Simulation summary

Formula & Case & Functional & Remark & Result \\
\hline
bare Co(0001) surface & C atom (bonded to 3 H and C; one of 3 alike) of intact adsorbed GaEt3, adsorbate coverage of 1.19 per nm² & r2SCAN+rVV10 & at best metastable, as a reacted form is lower & min. C-H bond distance 1.09 angstrom; maximum bond distance r_max(C–H) 1.10 angstrom; bonded C–C distance 1.53 angstrom; z coordinate relative to the highest non-hydrogen atom of the slab without adsorbate 3.3 angstrom \\
hydroxylated (-111) face of monoclinic-phase HfO2 bearing 2.3 terminal and 2.3 bridging OH groups per square nanometer & C atom (bonded to 3 H and Hf) of intact adsorbed HfCp2Me2, adsorbate coverage of 0.76 per nm² & r2SCAN+rVV10 & - & min. C-H bond distance 1.09 angstrom; maximum bond distance r_max(C–H) 1.10 angstrom; d(C–Hf) 2.26 angstrom; z coordinate relative to the highest non-hydrogen atom of the slab without adsorbate 1.3 angstrom \\
bare β-Si3N4(0001) & C atom (in C2H6N; bonded to 3 H and N; 2.3 Å above the adsorbate-free surface's top heavy atom) of reacted Ti(NMe2)4 (split into C6H18N3Ti (on N and Si) and C2H6N (on Si)), coverage 0.67 per nm² & r2SCAN+rVV10 & the surface is metastable, as it has a lower form; other products may be lower & min. C-H bond distance 1.09 angstrom; maximum bond distance r_max(C–H) 1.10 angstrom; d(C–N) 1.47 angstrom \\
hydroxylated (0001) surface of wurtzite ZnO with 5.6 bridging OH groups per nm² & C atom (bonded to 3 H and N; C-N 1.47 Å; one of 2 alike) of intact adsorbed HfCp(NMe2)3, adsorbate coverage of 0.92 per nm² & r2SCAN+rVV10 & the slab has an unscreened polarization field; partly dissociated, with a bond stretched by over 18%; a bond of the surface opens & min. C-H bond distance 1.09 angstrom; maximum bond distance r_max(C–H) 1.11 angstrom; z coordinate relative to the highest non-hydrogen atom of the slab without adsorbate 1.4 angstrom \\
pristine am-Al2O3 surface & C atom (bonded to 2 H, C and Zn, and to Al of the surface) of intact adsorbed ZnEt2, adsorbate coverage of 0.90 per nm² & r2SCAN+rVV10 & one small patch, and a learned potential made the glass; at best metastable, as a reacted form is lower; a bond of the surface opens & min. C-H bond distance 1.10 angstrom; maximum bond distance r_max(C–H) 1.11 angstrom; bonded C–C distance 1.54 angstrom; d(C–Zn) 2.16 angstrom; C(adsorbate)-Al(surface) bond distance 2.09 angstrom; z coordinate relative to the highest non-hydrogen atom of the slab without adsorbate 1.8 angstrom \\
α-cristobalite SiO2(101) surface with 4.9 single silanol groups per nm² & C atom (in C6H18N3V; bonded to 3 H and N; one of 6 alike) of the adsorbed product of the step O-H* + V(NMe2)4 → O-V(NMe2)3* + HNMe2, adsorbate coverage of 0.61 per nm² & r2SCAN+rVV10 & the product may have lower forms & min. C-H bond distance 1.09 angstrom; maximum bond distance r_max(C–H) 1.10 angstrom; d(C–N) 1.45 angstrom; z coordinate relative to the highest non-hydrogen atom of the slab without adsorbate 1.9 angstrom \\
bare MgO (100) substrate & C atom (bonded to 3 H and N; one of 2 alike) of intact adsorbed SiH3(NMe2), adsorbate coverage of 0.71 per nm² & r2SCAN+rVV10 & - & min. C-H bond distance 1.09 angstrom; maximum bond distance r_max(C–H) 1.10 angstrom; d(C–N) 1.46 angstrom; z coordinate relative to the highest non-hydrogen atom of the slab without adsorbate 3.0 angstrom \\
bare AlN (10-10) substrate & C atom (in C8H24N4Ta; bonded to 3 H and N; C-N 1.48 Å; one of 6 alike) of reacted Ta(NMe2)5 (split into C8H24N4Ta (on Al and N) and C2H6N (on Al)), adsorbate coverage of 0.59 per nm² & r2SCAN+rVV10 & other products may be lower & min. C-H bond distance 1.09 angstrom; maximum bond distance r_max(C–H) 1.10 angstrom; z coordinate relative to the highest non-hydrogen atom of the slab without adsorbate 2.6 angstrom \\